Simulation summary

AlZnV2 in P4/mmm, (110) face, 3.7 Å film by DFT (PBEsol) => surface energy 1.95 J m-2
PtSeTe in P3m1, (11-20) face, 9.8 Å film by DFT (PBE) (remark: doubtful: it includes the strain energy of another functional's geometry) => surface energy 0.83 J m-2
NiPdSi in P-62m, (10-10) face, 10.6 Å film by MACE-MPA-0 (machine-learned potential) => surface energy 1.66 J m-2
TiSe in Pnma, (001) surface, 6.2 Å film by DFT (PBEsol) => surface energy 1.02 J m-2
ordered PbSe0.2Te0.8 in C2/m, (100) face, 6.6 Å film by DFT (PBE) => surface energy 0.35 J m-2
AgAu in R-3m, (11-20) face, 5.9 Å film by PBE+rVV10L (remark: doubtful: it includes the strain energy of another functional's geometry) => surface energy 1.22 J m-2
PdCo3Ge4 in C2/m, (100) face, 11.6 Å film by DFT (PBE) => surface energy 1.73 J m-2
MoW2Si6 in C222, (001) face, 13.2 Å film by DFT (PBEsol) => surface energy 2.25 J m-2